First-principles data

Task: estimate the DFT (PBEsol) result for Rb<sub>5</sub>PBr<sub>2</sub> (P4/mmm, No. 123).
Answer: ΔE<sub>f</sub> -0.89 eV/atom

Task: estimate the DFT-LDA result for TaN (P6<sub>3</sub>/mmc, No. 194) (remark: doubtful).
Answer: Fermi-surface average of v<sub>F</sub> 4.885 10⁵ m/s

Q: What does r²SCAN+rVV10 give for WMoTe4 (P-6m2) (remark: doubtful: it includes the strain energy of another functional's geometry)?
A: The ΔE<sub>f</sub> is -0.18 eV/atom.

Q: What does DFT (PBE) give for Zn<sub>3</sub>S<sub>2</sub>Te (I-4m2, No. 119) (-3% biaxial strain parallel to (001))?
A: The ΔE vs. the undeformed cell is 10.81 meV/atom and the half-trace of the in-plane stress tensor (compression negative) is -2.586 GPa.

Task: estimate the r2SCAN meta-GGA result for CuZnSTe (R3m).
Answer: cell volume per atom 22.1 Å3/atom

Task: estimate the MACE-MPA-0 (machine-learned potential) result for MoPt (Pmma, No. 51).
Answer: cell volume per atom 15.2 Å3/atom

Q: What does rSCAN give for GaSb (P-6m2, No. 187) (remark: doubtful: it includes the strain energy of another functional's geometry)?
A: The ΔE<sub>f</sub> is 0.28 eV/atom.
Experiment gives GaSb (ZnS type, F-43m) a formation enthalpy of -41.7 kJ/mol (298 K).

Q: What does PBEsol+SOC give for HfTe<sub>2</sub> (P-3m1, No. 164)?
A: The near-Fermi-level density of states (DOS, window half-width ≈ 0.2 eV) is 0.315 states/eV per atom and the Fermi-surface average of v<sub>F</sub> is 5.133 10⁵ m/s.